{"formula": "CsPr2Te2I3", "sg": "Cmcm", "xc": "r2SCAN meta-GGA", "formation energy [eV/atom]": -1.70}
{"formula": "SiS", "sg": "Cmcm", "case": "(010) surface", "xc": "r²SCAN+rVV10", "surface formation energy [J m-2]": 0.13}